Calculated properties

Task: estimate the r²SCAN+rVV10 result for the reaction Mo(CO)6 → MoC6O6(NH2)* (in which the surface's Si-N bond parts, with what it took from the surface in brackets) at a full inhibitor layer of CF3COOH (bound by CF3COOH + NH2* → C2O2F3* + NH3; 3.4 per nm²), less one molecule per cell, on a-Si3N4 with 4.3 NH2/nm² and 4.3 NH/nm² (1.16 nm² cell) (remark: one patch of a glass that a learned potential made; the slab has a lower form).
Answer: dTS(O–Si), reacting atoms 2.16 Å, dTS(C–N), reacting atoms 1.47 Å and dTS(Si–N), reacting atoms 1.94 Å

Task: estimate the HSE06 (relaxed in HSE06) result for oxygen vacancy in amorphous gallium–zinc oxide (Ga:Zn atomic ratio 1:1) (mean over sites) (remark: a learned potential made the glass; not checked against measurements).
Answer: smallest single-jump barrier for the vacancy to move, charge +2 0.78 eV